{"compound": "Cl occupying the oxygen site in underdense a-InGaZnO4 (ρ = 4.75 g cm⁻³)", "system": "charge -1, as a chloride ion, with two electrons trapped near it, with Cl bonded to Ga at 2.30 Å, Zn at 2.43 Å, In at 2.81 Å", "method": "DFT (r2SCAN)", "remark": "a learned potential made the glass", "highest harmonic frequency from a partial Hessian of the defect atoms only [cm-1]": 251, "Bader charge on that Cl atom [e]": -0.64}